Crystal & Case & Method & Remark & Result \\
\hline
OH-terminated amorphous SiO2 (4.1 OH nm⁻²) & reaction O-H* + SiMe3(NHSiMe3) → O-SiMe2(NHSiMe3)* + CH4 (first ligand exchange), A_cell = 1.45 nm² & HSE06-D3(BJ)//r²SCAN+rVV10 with a ωB97M-V cluster correction & r2SCAN+rVV10 missed its lab check on barriers; one patch of a glass that a learned potential made & activation barrier (from the adsorbed state) 1.67 eV; transition-state energy (relative to the separated reactants) 0.42 eV; reverse barrier (from the adsorbed products) 2.65 eV; overall barrier (largest rise from any state to a later one, desorption included) 1.67 eV \\
Si(100)-(2×1):H with one H per dimer atom & reaction Si-H* + HfCpCl3 → Si-HfCl3* + CpH (HfCpCl3 = trichloro(cyclopentadienyl)hafnium), in-plane cell area 1.18 nm² & optB88-vdW//r²SCAN+rVV10 & r2SCAN+rVV10 missed its lab check on barriers; the saddle may be that of another motion & activation barrier (from the adsorbed state) 1.93 eV; transition-state energy (relative to the separated reactants) 1.30 eV \\